DFT results

Mg3 Pd2 Y1 (space group P6/mmm) / HSE06 hybrid DFT / lowest optical phonon at the zone centre (negative if imaginary) 77.47 cm⁻¹